Calculated properties

B-doped polar orthorhombic HfO2 (Pca2₁) with B on 6.25% of cation sites and charge-compensating vacancies on 1.56% of O sites, no applied stress, one SQS realization with cell contents Hf30B2O63 by HSE06 (remark: not checked against measurements) -> Hill bulk modulus 193 GPa, Hill shear modulus 98 GPa
O at the Σ3(111)[1-10] symmetric tilt CTB of fcc Al, interstitially segregated, 2.89 solute atoms per square nanometre by LAK + Landauer transport (remark: the same calculation in r2SCAN missed its lab check on pure metals' clean boundaries; the solute hardly binds there; the solute's site lies off the boundary plane; may not be converged) -> specific resistance added to the clean boundary's 0.16 fΩ m², specific resistance 0.294 fΩ m², mean electron reflection probability 28.8 %, Landauer conductance per area 0.9780 ×10¹⁵ S/m²
orthorhombic tritantalum pentanitride, P incorporated on the N sublattice, 8f site, 4-fold Ta coordination, ⟨d⟩ = 2.12 Å by HSE06 (remark: an unsure finite-size correction) -> transition level above valence band (+6/+4) 1.37 eV, transition level below conduction band (+6/+4) 0.90 eV
rutile TiO2 with 1 Be for Ti and 2 F for O in 16 formula units, lowest arrangement found, stress-free, space group P1, the ideal rutile cell's axes a ≤ b by r2SCAN+rVV10 (remark: not checked against measurements; the rutile cell is partly reconstructed; the rutile cell can't hold a distortion that may lower it) -> lattice constant a 4.576 Å, lattice constant b 4.624 Å, lattice constant c 2.945 Å, volume per formula unit 31.16 Å³, largest deviation of a cell angle from 90° 0.1 degrees
gaseous BO2⁺, triplet, cation of: boron dioxide by r2SCAN-D4//ωB97X-D3(BJ) (remark: the singlet is spin-contaminated, so the true gap is probably about twice this) -> electronic energy of the singlet relative to the triplet 0.33 eV
elemental silicon, Ag on a lattice site paired with H in an interstitial position, N↑ − N↓ equivalent to 1 μB at q = +1 and 2 μB at q = 0 by HISS (remark: the spin is unsure; such values missed their lab check) -> relaxation energy (charge +1, from the geometry of charge 0) 0.12 eV, Huang Rhys factor (charge +1, from the geometry of charge 0) 8.2, effective phonon energy (charge +1, along the +1/0 configuration coordinate) 15 meV, relaxation energy (charge 0, from the geometry of charge +1) 0.12 eV, Huang Rhys factor (charge 0, from the geometry of charge +1) 8.3, effective phonon energy (charge 0, along the +1/0 configuration coordinate) 15 meV
a single Ru adatom on Cu(111) with Pd in a quarter of its top layer by r2SCAN+rVV10 (remark: not checked against measurements; the added element's arrangement is assumed) -> hopping diffusion barrier in the easiest direction 0.221 eV
pair of neutral S and Re atoms in vacuum, most stable electronic state found, E = 0 for the dissociated atoms by scalar-relativistic ωB97M-V (remark: not checked against measurements) -> interaction energy (0.6 Å apart) 909.9 eV, interaction energy (0.7 Å apart) 537.4 eV, interaction energy (0.8 Å apart) 328.5 eV, interaction energy (0.9 Å apart) 202.2 eV
the reaction cyclo[CH2CH2CH2CHCH]* → cyclo[CH2CH2CHCHCH]* + H* on Si-terminated CoSi2(111) by harmonic transition-state theory on r2SCAN+rVV10//rev-vdW-DF2 (remark: the same calculation in rev-vdW-DF2 missed its lab check on barriers) -> log10 of the forward rate constant in s⁻¹ (200 °C) 5.7, log10 of the forward rate constant in s⁻¹ (300 °C) 7.1, log10 of the forward rate constant in s⁻¹ (400 °C) 8.1, log10 of the backward rate constant in s⁻¹ (300 °C, per site at unit coverages) 5.5, log10 of the reaction probability per collision from the gas (300 °C) -2.1
indium(III) arsenide (space group #216), Frank partial bounding an intrinsic stacking fault, 1/3⟨111⟩ partial dislocation, line along ⟨110⟩, fault in the (111) plane, core configuration of lowest energy found, periodic dipoles with 16 Å between cores by r2SCAN (remark: not checked against measurements) -> lowest change in an atom's Voronoi volume from the bulk (at the As core) -6.8 %, highest change in an atom's Voronoi volume from the bulk (at the As core) 10.1 %
h-BN (space group P63/mmc), interstitial Ti by HSE06 (remark: a lower state may be missing; this method missed its lab check on levels) -> emission width at 300 K (electron capture at charge +2) 0.47 eV
Si(100)-(2×1), with one Cl on each dimer atom versus amorphous SiO2 with 4.1 OH per nm², initial uptake of HfCl4 after the inhibitor (dimethylamino)trimethylsilane (100 Pa; a full layer wherever it stays), precursor at 10 Pa by transition-state theory on HSE06-D3(BJ)//r2SCAN+rVV10 (no better than guessing on published processes) (remark: r2SCAN+rVV10 missed its lab check on sticking probabilities; first steps on ideal surfaces, not a film's selectivity; one patch of a glass that a learned potential made; the limits are for a further step that takes 1 s or no time; the slab has a lower form; this approach missed its lab check on selectivity; uptake on Cl-terminated Si is rough; uptake on SiO2 may be too high) -> lower limit of log10 of the uptake rate on Cl-terminated Si over that on SiO2 (150 °C) -23.4, lower limit of log10 of the uptake rate on Cl-terminated Si over that on SiO2 (250 °C) -21.1, upper limit of log10 of the uptake rate on Cl-terminated Si over that on SiO2 (150 °C) -13.8, upper limit of log10 of the uptake rate on Cl-terminated Si over that on SiO2 (250 °C) -11.1
amorphous In-Zn-O with In:Zn = 2:1, In atom (with a share of the trapped electrons; neighbours O at 2.14, 2.26, 2.27 and 2.40 Å; nearest metal In at 2.94 Å; 3.17 Å from the defect) at interstitial H (charge -1; as a hydroxyl; nearest metals In at 2.6 Å, Zn at 2.7 Å, In at 2.7 Å, In at 2.7 Å and Zn at 2.8 Å) by r2SCAN (remark: a learned potential made the glass; it may ionize in a larger cell; metals trap two of the electrons, and in HSE06 such forms are almost never as stable as charge +1) -> gain of s electrons in the atom's sphere (relative to the same atom without the defect) 0.16
CsCl-type NiAl(110) / CsCl-type RhAl(110) junction, bottom-up layer order, up to 2% applied strain, close-packed rows parallel by r2SCAN (remark: this method missed its lab check; an idealized interface) -> work of adhesion (between the lower NiAl and the upper RhAl) 3.72 J/m²
the gas-phase dissociation ZnCl2(SMe2) → ZnCl(SMe2) + Cl by ωB97M-V//ωB97X-D3(BJ) (remark: not checked against measurements) -> bond dissociation energy at 0 K 4.60 eV
amorphous InGaZnO4, Ga atom (neighbours O at 1.95, 1.97, 2.05, 2.07 and 2.07 Å; H at 1.70 Å; nearest metal Ga at 3.02 Å; 1.7 Å from the defect) at interstitial H (charge -1; as H on metal; nearest metals Ga at 1.7 Å, Zn at 1.8 Å, Ga at 2.9 Å, Zn at 2.9 Å and Ga at 3.2 Å) by LAK ΔSCF on r2SCAN geometries (remark: not checked against measurements; a learned potential made the glass; usually not the lowest form at this charge; without the cell's charged background, about 0.2 eV higher per unit of positive charge) -> core-level Ga 2p binding-energy shift (relative to its element's mean in the defect-free film) -0.28 eV
Ir(111) with a 1,5-cyclooctadiene adlayer, 1.61 nm² cell, cod: 1,5-cyclooctadiene by rev-vdW-DF2 -> work function (2.5 per nm²) 4.44 eV, mean Bader charge per adsorbate (2.5 per nm²) -0.19 e, work function (3.1 per nm²) 4.62 eV, mean Bader charge per adsorbate (3.1 per nm²) -0.15 e
the gas-phase dissociative electron attachment e⁻ + HfOI2 → HfI2⁻ + O by r2SCAN-D4//ωB97X-D3(BJ) (remark: not checked against measurements) -> thermochemical threshold energy at 0 K 6.28 eV
gaseous GaMe2(NEt2), name: (diethylamido)dimethylgallium by PBE0-D3(BJ)//ωB97X-D3(BJ) (remark: not checked against measurements) -> adiabatic ionization energy 7.10 eV
gas-phase reaction OsCp2 → OsCp + Cp by ωB97M-V//PBE0-D3(BJ) (remark: not checked against measurements) -> bond dissociation enthalpy at 298 K 658.0 kJ/mol, Gibbs energy of reaction at 298 K and 1 bar 587 kJ/mol, Gibbs energy of reaction at 500 K and 1 bar 538 kJ/mol, Gibbs energy of reaction at 700 K and 1 bar 490 kJ/mol
OH⁻-induced splitting of GeH2(OH)-SiH3 (SiGe model cluster) at its Ge–Si bond under aqueous conditions, 3 additional explicit H₂O, etchant at 1 mol L⁻¹, associative reaction path by ωB97M-V/C-PCM//B3LYP-D4 (remark: this method missed its lab check) -> Gibbs energy of the reactant complex relative to the separated reactants (25 °C) 10.6 kJ/mol, Gibbs energy of the first transition state relative to the separated reactants (Ge-O forms and H transfer, 25 °C) 36.1 kJ/mol, Gibbs energy of the first intermediate relative to the separated reactants (adduct, 25 °C) 25.4 kJ/mol, Gibbs energy of the second transition state relative to the separated reactants (Ge-Si breaks, 25 °C) 79.7 kJ/mol, Gibbs energy of the second intermediate relative to the separated reactants (with the bond broken and a new group on the center, 25 °C) 68.0 kJ/mol, Gibbs energy of the third transition state relative to the separated reactants (H transfer, 25 °C) 78.9 kJ/mol
gas-phase reaction WF6 + Si(O)(OSiH3)2 → W(OSiF(OSiH3)2)F5, second reactant: a molecular model of a silanone, which is an Si=O; surface modeled: silica by ωB97X-D3(BJ) -> Hirshfeld charge on the W in the product 0.98 e, Hirshfeld charge on the Si at the reaction site in the product 0.65 e
dissociative attachment reaction e⁻ + [GaH3]2(g) → GaH3⁻(g) + GaH3(g) by B2GP-PLYP-D3(BJ)//ωB97X-D3(BJ) (remark: not checked against measurements) -> thermochemical threshold energy at 0 K 0.85 eV
quartz (silicon dioxide) (space group #154), Se incorporated on the O sublattice, charge -1, spin 1/2, about C1 symmetry, nucleus: O with 2 Si at 1.60 to 1.61 Å, 3.47 Å from the atom with the most spin by r2SCAN on HSE06 geometries (remark: this charge is never the stable one; in a test radical the isotropic part was over 25% off the all-electron value) -> isotropic ¹⁷O hyperfine coupling a -13.6 MHz, axial ¹⁷O hyperfine coupling b (A∥ = a + 2b) -0.96 MHz
germanium, Mn in an interstitial position, charge-state-specific ground-state geometry by DD-r2SCAN -> isotropic principal value of the elastic dipole (positive if it expands the crystal) (charge +2, Fermi level at the valence band top) 7.6 eV
Ta(NH2)Cp(CO)3 adsorbed on N-terminated ε-TaN(10-11) by RPBE//rev-vdW-DF2 (remark: the same calculation in rev-vdW-DF2 missed its lab check) -> formation energy (against Ta(s), CH4(g), H2O(g), NH3(g) and H2(g)) 9.94 eV
Ge vacancy near the pseudomorphic Si0.5Ge0.5/Si(001) interface, 3.5 Å into the Si0.5Ge0.5 from interface 1, at a site bonded to 2 Ge + 2 Si, Fermi level at the VBM of Si0.5Ge0.5, against Ge by HSE06 (remark: one site in one model; a nearby site is lower; a lower state of another sort isn't counted; not checked against measurements) -> formation energy (charge 0) 3.23 eV
water-induced Si–Sn bond scission in aqueous SiH2(OH)-SnH3 (a molecular model of SiGeSn), direct reaction in pure water with 3 more waters included explicitly, no intermediate adduct by PBE0-D3(BJ)/SMD//B3LYP-D4 (remark: this method missed its lab check) -> Gibbs energy of the reactant complex relative to the separated reactants (25 °C) 10.6 kJ/mol, Gibbs energy of the first transition state relative to the separated reactants (Si-O forms, Si-Sn breaks and H transfer, 25 °C) 55.8 kJ/mol, Gibbs energy of the intermediate relative to the separated reactants (with the bond broken and a new group on the center, 25 °C) 17.4 kJ/mol, Gibbs energy of the second transition state relative to the separated reactants (H transfer, 25 °C) 30.7 kJ/mol, Gibbs energy of the product complex relative to the separated reactants (25 °C) -56.6 kJ/mol
a-HfO2, reaction Hf-O + CH3OH → Hf-OCH3 + H-O of one molecule with one Hf-O bond, for one representative 2.2 Å Hf–O bond, attacked Hf coordinated by 8 O, leaving O by 3 Hf, at 103° and 144° to the breaking bond by rev-vdW-DF2 on r2SCAN+rVV10 geometries (remark: barely checked against measurements; a learned potential made the glass; other bonds change too; probably about 0.2 eV too low, to judge by coupled cluster on molecules; the search is unsure in glasses with a metal; the attacked bond doesn't fully break) -> transition-state energy (relative to the free gas and the empty glass) 4.55 eV
the gas-phase dissociative electron attachment e⁻ + GeMe3F → GeMe2F + CH3⁻ by r2SCAN-D4//ωB97X-D3(BJ) (remark: not checked against measurements) -> thermochemical threshold energy at 0 K 3.33 eV
wurtzite Zn0.67Mg0.33O:Li (4.17% of cation sites) with compensating O vacancies (2.08% of O sites), zero pressure, one Zn30Mg16Li2O47 SQS, single-domain state by HSE06 (remark: not checked against measurements) -> piezoelectric constant e33 1.35 C/m², piezoelectric constant e31 -0.55 C/m², piezoelectric constant e15 -0.40 C/m², piezoelectric constant e31,f of a clamped film -1.25 C/m²
hafnon (hafnium orthosilicate), F incorporated on the O sublattice paired with an O vacancy, charge-state-specific ground-state geometry by r2SCAN (remark: not checked against measurements) -> lowest principal value of the elastic dipole (positive if it expands the crystal) (charge +1, Fermi level at the valence band top) -8.8 eV, middle principal value of the elastic dipole (positive if it expands the crystal) (charge +1, Fermi level at the valence band top) -3.6 eV, highest principal value of the elastic dipole (positive if it expands the crystal) (charge +1, Fermi level at the valence band top) -0.3 eV